{"compound": "single Si adatom on diamond(111) passivated by one H per top-layer C atom", "method": "transition-state theory on HSE06//r2SCAN+rVV10", "remark": "the same calculation in r2SCAN+rVV10 missed its lab check on barriers; the prefactor is assumed, and may be tenfold off; only a scale, as the barrier is under 3 kT", "per-path rate constant for hopping in the lowest-barrier direction at 25 °C [s⁻¹]": 4.9e+11, "per-path rate constant for hopping in the lowest-barrier direction at 100 °C [s⁻¹]": 1e+12, "per-path rate constant for hopping in the lowest-barrier direction at 250 °C [s⁻¹]": 2.6e+12, "per-path rate constant for hopping in the lowest-barrier direction at 400 °C [s⁻¹]": 4.6e+12}
{"compound": "a single Bi adatom on W(110)", "method": "transition-state theory on PBEsol with r2SCAN+rVV10's prefactor", "remark": "the same calculation in r2SCAN+rVV10 missed its lab check on barriers", "per-path rate constant for hopping in the lowest-barrier direction at 25 °C [s⁻¹]": 610, "per-path rate constant for hopping in the lowest-barrier direction at 100 °C [s⁻¹]": 47000, "per-path rate constant for hopping in the lowest-barrier direction at 250 °C [s⁻¹]": 6.6e+06, "per-path rate constant for hopping in the lowest-barrier direction at 400 °C [s⁻¹]": 1e+08}
{"compound": "Rh adatom on Mo(100)", "method": "transition-state theory on r2SCAN+rVV10 with PBEsol's prefactor", "remark": "this method missed its lab check on barriers; the slab's magnetism may be an artefact", "per-path rate constant for hopping in the lowest-barrier direction at 25 °C [s⁻¹]": 0.00014, "per-path rate constant for hopping in the lowest-barrier direction at 100 °C [s⁻¹]": 0.26, "per-path rate constant for hopping in the lowest-barrier direction at 250 °C [s⁻¹]": 1300, "per-path rate constant for hopping in the lowest-barrier direction at 400 °C [s⁻¹]": 150000}
{"compound": "a single V adatom on bare α-quartz SiO2(0001), closed by siloxane bridges", "method": "transition-state theory on PBEsol", "remark": "the same calculation in r2SCAN+rVV10 missed its lab check on barriers; the search for paths was incomplete; a saddle lies slightly off the traced path; the prefactor is assumed, and may be tenfold off", "per-path rate constant for hopping in the lowest-barrier direction at 25 °C [s⁻¹]": 3.4e+08, "per-path rate constant for hopping in the lowest-barrier direction at 100 °C [s⁻¹]": 3.1e+09, "per-path rate constant for hopping in the lowest-barrier direction at 250 °C [s⁻¹]": 4.1e+10, "per-path rate constant for hopping in the lowest-barrier direction at 400 °C [s⁻¹]": 1.8e+11}
{"compound": "isolated Cl atom on bare Si(100) with tilted surface dimers in p(2×2) order", "method": "transition-state theory on r2SCAN+rVV10", "remark": "this method missed its lab check on barriers", "per-path rate constant for hopping in the lowest-barrier direction at 25 °C [s⁻¹]": 1.2e-09, "per-path rate constant for hopping in the lowest-barrier direction at 100 °C [s⁻¹]": 2.4e-05, "per-path rate constant for hopping in the lowest-barrier direction at 250 °C [s⁻¹]": 2.0, "per-path rate constant for hopping in the lowest-barrier direction at 400 °C [s⁻¹]": 1100}
{"compound": "Ta/Ti(0001) (single adatom, 3% biaxial tensile strain)", "method": "transition-state theory on RPBE", "remark": "not checked against measurements; functionals disagree on its spin; the prefactor is assumed, and may be tenfold off; only a scale, as the barrier is under 3 kT", "per-path rate constant for hopping in the lowest-barrier direction at 25 °C [s⁻¹]": 3.9e+11, "per-path rate constant for hopping in the lowest-barrier direction at 100 °C [s⁻¹]": 8.5e+11, "per-path rate constant for hopping in the lowest-barrier direction at 250 °C [s⁻¹]": 2.3e+12, "per-path rate constant for hopping in the lowest-barrier direction at 400 °C [s⁻¹]": 4.1e+12}
{"compound": "isolated Zn_ad on H:Ge(100)-(2×1) (one Ge–H bond per dimer atom)", "method": "transition-state theory on r2SCAN+rVV10", "remark": "this method missed its lab check on barriers", "per-path rate constant for hopping in the lowest-barrier direction at 25 °C [s⁻¹]": 1.4e+09, "per-path rate constant for hopping in the lowest-barrier direction at 100 °C [s⁻¹]": 6.5e+09, "per-path rate constant for hopping in the lowest-barrier direction at 250 °C [s⁻¹]": 3.6e+10, "per-path rate constant for hopping in the lowest-barrier direction at 400 °C [s⁻¹]": 9.2e+10}
{"compound": "lone Au adatom on an octahedrally coordinated (1T) HfSe2 monolayer", "method": "transition-state theory on r2SCAN+rVV10", "remark": "this method missed its lab check on barriers; may depend on the cell and k-mesh", "per-path rate constant for hopping in the lowest-barrier direction at 25 °C [s⁻¹]": 2.6e+09, "per-path rate constant for hopping in the lowest-barrier direction at 100 °C [s⁻¹]": 1e+10, "per-path rate constant for hopping in the lowest-barrier direction at 250 °C [s⁻¹]": 4.8e+10, "per-path rate constant for hopping in the lowest-barrier direction at 400 °C [s⁻¹]": 1.1e+11}
{"compound": "Bi adatom on Ir(100)", "method": "transition-state theory on PBEsol with r2SCAN+rVV10's prefactor", "remark": "the same calculation in r2SCAN+rVV10 missed its lab check on barriers", "per-path rate constant for hopping in the lowest-barrier direction at 25 °C [s⁻¹]": 8.3e-05, "per-path rate constant for hopping in the lowest-barrier direction at 100 °C [s⁻¹]": 0.16, "per-path rate constant for hopping in the lowest-barrier direction at 250 °C [s⁻¹]": 880, "per-path rate constant for hopping in the lowest-barrier direction at 400 °C [s⁻¹]": 100000}
{"compound": "Al adatom on Rh(110)", "method": "transition-state theory on r2SCAN+rVV10 with PBEsol's prefactor", "remark": "this method missed its lab check on barriers; the slab's magnetism may be an artefact", "per-path rate constant for hopping in the lowest-barrier direction at 25 °C [s⁻¹]": 5.3e+08, "per-path rate constant for hopping in the lowest-barrier direction at 100 °C [s⁻¹]": 3e+09, "per-path rate constant for hopping in the lowest-barrier direction at 250 °C [s⁻¹]": 2.2e+10, "per-path rate constant for hopping in the lowest-barrier direction at 400 °C [s⁻¹]": 6.6e+10}
{"compound": "isolated Ni adatom on H-terminated 4H-SiC(0001) (one H per topmost Si)", "method": "transition-state theory on rev-vdW-DF2 with r2SCAN+rVV10's prefactor", "remark": "the same calculation in r2SCAN+rVV10 missed its lab check on barriers", "per-path rate constant for hopping in the lowest-barrier direction at 25 °C [s⁻¹]": 780000, "per-path rate constant for hopping in the lowest-barrier direction at 100 °C [s⁻¹]": 1.8e+07, "per-path rate constant for hopping in the lowest-barrier direction at 250 °C [s⁻¹]": 6.8e+08, "per-path rate constant for hopping in the lowest-barrier direction at 400 °C [s⁻¹]": 5e+09}
{"compound": "In adatom on Al(111)", "method": "transition-state theory on PBEsol with r2SCAN+rVV10's prefactor", "remark": "the same calculation in r2SCAN+rVV10 missed its lab check on barriers; only a scale, as the barrier is under 3 kT", "per-path rate constant for hopping in the lowest-barrier direction at 25 °C [s⁻¹]": 3e+11, "per-path rate constant for hopping in the lowest-barrier direction at 100 °C [s⁻¹]": 3.8e+11, "per-path rate constant for hopping in the lowest-barrier direction at 250 °C [s⁻¹]": 5e+11, "per-path rate constant for hopping in the lowest-barrier direction at 400 °C [s⁻¹]": 5.8e+11}